First-principles data

SevenNet-l3i5 (machine-learned potential) gives FeRuV2 in #123 an arithmetic mean of the Voigt and Reuss shear moduli of 52.56 GPa, an E_Hill of 148.2 GPa, an elastic constant C11 of 362.3 GPa, an elastic constant C12 of 207.9 GPa, an elastic constant C13 of 237.8 GPa and an elastic constant C33 of 386.6 GPa.